Simulation summary

formula  symmetry  method  mixing enthalpy with respect to P63mc GaN and P63mc AlN [meV atom⁻¹]
GaAl5N6  P31m  WC  0.149
GaAlN2  Pmc2_1  MACE-MPA-0 (machine-learned potential)  1.116
Ga7AlN8  P3m1  PET-MAD-S 1.6+D3(BJ) (machine-learned potential)  0.742
GaAl3N4  P6_3mc  PBEsol  3.173